DFT results

| Formula | Symmetry | Case | Theory | Remark | Surface energy per unit area [J m-2] |
|---|---|---|---|---|---|
| delafossite CuInO2 | R-3m | (10-10) surface, 5.7 Å film | PBEsol | - | 1.3 |
| rhombohedral silver chromium diselenide(11-20) surface | R3m | 7.5 Å thick | PBEsol | doubtful: it includes the strain energy of another functional's geometry | 0.6 |
| tetragonal Ga₃SbS₄(100) surface | I4/mmm | 5.5 Å thick | PBE | - | 0.1 |
| alpha-Ga2O3 | R-3c | (0001) surface, 9.0 Å film | PBE+D4 | doubtful: it includes the strain energy of another functional's geometry | 1.4 |